| formula | symmetry | theory | result |
|---|---|---|---|
| BaLaPtTe3 | Cmcm | r2SCAN+rVV10 | CIELAB lightness L* 63; CIELAB a* -4; colour coordinate b* -9; chroma (C*$_{ab}$) 10 |
| orthorhombic ZnRaH$_4$ | Pnma, no. 62 | r2SCAN | electric field gradient (EFG) V$_{zz}$ at radium nuclei -7.87 ×10²¹ V/m²; EFG asymmetry (Ra) 0.32; electric field gradient (EFG) V$_{zz}$ at zinc nuclei -2.62 ×10²¹ V/m²; EFG asymmetry (Zn) 0.04; abs(C$_Q$) for Zn 7.72 MHz; highest nuclear quadrupole resonance frequency of zinc 2.32 MHz |
| monoclinic Zn$_2$Ir$_4$Ba$_3$ | C2/m, no. 12 | r2SCAN | G 24.9 GPa; Young's modulus (Y) 67.7 GPa; Poisson ratio 0.36; density ρ 9.96 g/cm3; incompressibility K 76.8 GPa; universal elastic anisotropy index 2.5 |
| orthorhombic AuPd$_2$Nb | Pmmn, no. 59 | r2SCAN | average interband dielectric loss factor ε″ over the 800–2500 nm band 25 |
| orthorhombic Y$_4$GeSiC | Cmcm, no. 63 | r2SCAN | electric field gradient (EFG) V$_{zz}$ at carbon nuclei 1.29 ×10²¹ V/m²; EFG asymmetry (C) 0.00 |
| Fr2AgF8 | I4/mmm | r2SCAN | average net Bader charge per Fr atom 0.96 e; average net Bader charge per Ag atom 1.77 e; average net Bader charge per F atom -0.46 e |
| MnGaIO6 | P-31c | HSE06 | computed smallest direct band-gap energy E$_g$,dir 2.91 eV; computed E$_{gap}$ with SO coupling 2.91 eV |
| tetragonal Pd$_6$FeTi | P4/mmm, no. 123 | r2SCAN | G 81.0 GPa; Young's modulus (Y) 213 GPa; Poisson ratio 0.31; density ρ 10.6 g/cm3; incompressibility K 191 GPa; universal elastic anisotropy index 0.77 |
| cubic VCdCs$_2$Br$_6$ | Fm$\bar{3}$m, no. 225 | r2SCAN+U+rVV10 | energy offset ΔE to the next same-spin valence band 0.03 eV |
| monoclinic Cu$_3$Ag$_5$HP$_4$O$_{16}$ | C2/c, no. 15 | r2SCAN | effective density of states at the valence band edge at room temperature 2.6e+20 cm⁻³; energy offset ΔE to the next same-spin valence band 0.00 eV; energy separation between the spin-up and spin-down valence-band maxima 0.19 eV |
| orthorhombic Ag$_3$Pd$_2$Sr$_3$ | Cmcm, no. 63 | r2SCAN | average net Bader charge per Sr atom 1.36 e; average net Bader charge per Pd atom -0.98 e; average net Bader charge per Ag atom -0.71 e |
| triclinic InAg$_3$F$_8$ | P1, no. 1 | r2SCAN | electron occupation of the 4d subshell per silver atom 9.5; DOS-weighted average of E − E$_{VBM}$ over occupied Ag 4d states -2.05 eV; electron occupation of the 5s subshell per indium atom 0.4; DOS-weighted average of E − E$_{VBM}$ over occupied In 5s states -5.89 eV; electron occupation of the 5p subshell per indium atom 0.5; DOS-weighted average of E − E$_{VBM}$ over occupied In 5p states -4.32 eV |
| A15 AuNb$_3$ | - | r2SCAN | average net Bader charge per Nb atom 0.59 e; average net Bader charge per Au atom -1.77 e |
| tetragonal CuBa$_2$O$_2$Se | P4/mmm, no. 123 | r2SCAN | G 39.9 GPa; Young's modulus (Y) 100 GPa; Poisson ratio 0.26; density ρ 6.18 g/cm3; incompressibility K 67.3 GPa; universal elastic anisotropy index 0.33 |
| KBi(IO3)3(OH) | P-1 | r2SCAN | E$_f$ -0.76 eV/atom |
| monoclinic Pt$_5$B$_2$ | C2/c, no. 15 | r2SCAN | electron occupation of the 5d subshell per platinum atom 8.9; occupied Pt 5d band centre relative to E$_F$ -3.69 eV; electron occupation of the 2p subshell per boron atom 2.5; occupied B 2p band centre relative to E$_F$ -5.77 eV |